Computed values

rev-vdW-DF2 predicts that CrO6Te (Pmn21, #31) (on the lattice of MoTeO6) (remark: doubtful) has an electronic density of states near the Fermi level (within about 0.4 eV) of 0.342 states/eV per atom.
GGA-PBEsol gives GaIn2N3 (P3m1, #156) (-3% biaxial strain in the (0001) plane) a lattice strain perpendicular to the (0001) planes of 1.966 %.
HSE06@PBE gives BeCd2S3 (P3m1, #156) a calculated band-gap energy of 2.56 eV.
PBE+D3(BJ) predicts that Mo3Se3Te5Zr (Pm, #6) (+1.5% biaxial strain in the (001) plane) has a longest Mo–X distance (X = first-shell neighbor) of 2.984 angstrom and a lattice strain perpendicular to the (001) planes of -1.785 %.
HSE06 hybrid DFT predicts that HgZnSe2 (P63mc) has a calculated band-gap energy of 0.47 eV.
When CMo (simple hexagonal, P-6m2) is measured, the formation enthalpy is -8.4 kJ/mol (298 K). GGA-PBEsol predicts that TiP-type CMo has an E_f of -0.12 eV/atom.
GGA-PBEsol gives PbBe2Ge2 (P4/nmm) (+4.5% uniaxial strain along [100], other dimensions held) (remark: doubtful: the k-mesh, or the interpolation on it, may be too coarse) an electronic density of states near the Fermi level (within about 0.2 eV) of 0.255 states/eV per atom.
PET-OMAD-S (machine-learned potential) predicts that Al2AsSb (R3m) (+2.25% shear strain between [1-100] and [0001]) has a wavenumber of the lowest-lying optical phonon at the Brillouin zone centre (negative if imaginary) of 59.18 cm-1.